indium phosphide InP, sulfur on the phosphorus site (SP), q = +1
functional: HSE06
shortest S–In distance around S (×4): 2.65 angstrom
radial force constant kr between S and each of its 4 nearest In neighbours: 2.4 eV/Å²